compound, space group, method, theoretical smallest direct gap [eV]
Li4CuNCl2, "Immm, orthorhombic", HISS, 2.802